- Mg$_{3}$RhAl$_{3}$Si$_{2}$ (P$\bar{6}$2m): DFT-PBEsol frequency of the lowest Γ-point optical mode (negative values denote imaginary frequencies) 156.5 cm⁻¹
- TiPdZn$_{2}$ (F$\bar{4}$3m): DFT-r2SCAN cell length a 6.143 angstrom, mass density 8.169 g/cm3, mean nearest-neighbour distance 2.660 angstrom, min. internuclear distance 2.660 angstrom
- Sr$_{3}$Mg$_{4}$Au$_{4}$ (Immm), neutral V$_{\mathrm{Sr}}$ (14-fold site), 33-atom supercell, elemental reference states: DFT-PBEsol ΔE$_{f}$ 2.91 eV
- MgZnSe2 (P3m1), P substituting for Se (next to 1 Mg and 3 Zn), 1 in 18: PET-OMat-S+D3(BJ) (machine-learned potential) substitution energy 1.57 eV
- MgPtCuIn(110) (F$\bar{4}$3m), 6.7 Å thick film: DFT-r2SCAN mean nearest-neighbour distance 2.664 angstrom, distance between the top and bottom atomic planes of the slab 4.975 angstrom, min. internuclear distance 2.573 angstrom
- LaTa$_{2}$Ru$_{3}$(110) (P4/mmm), 8.9 Å thick film: DFT-PBEsol specific surface energy 2.09 J/m2
- MgLaCuZn(110) (F$\bar{4}$3m), 4.9 Å thick film: vdW-DF (remark: doubtful: it includes the strain energy of another functional's geometry) specific surface energy 1.05 J/m2
- ordered In$_{0.5}$Al$_{0.25}$Ga$_{0.25}$S$_{0.75}$Se$_{0.25}$, two-dimensional crystal: PBEsol+D3 average electron effective mass 0.24 m₀
- Nb3Ir (Pm-3n), Mg substituting for Ir, 1 in 8: DFT-HSE06 substitution energy 3.58 eV
- La$_{6}$Ag$_{5}$Al(010) (Cmmm), 8.0 Å thick film: DFT-r2SCAN workfunction 3.01 eV
- MnCo2Ni12 (C2/m): DFT-r2SCAN density of electronic states g(E) within roughly 0.4 eV on either side of the Fermi level 1.051 states/eV per atom, spin polarization P close to the Fermi level -71.55 %, maximum site-projected spin moment 3.434 μ_B, mixing energy relative to CoNi$_{4}$ and MnNi$_{4}$ in the R$\bar{3}$m structure -19.84 meV per atom
- Y$_{8}$SnSb$_{3}$Te$_{4}$ (R$\bar{3}$m), neutral Te$_{\mathrm{Sb}}$, supercell of 32 atoms: mBEEF density of electronic states g(E) within roughly 0.4 eV on either side of the Fermi level 0.377 states/eV per atom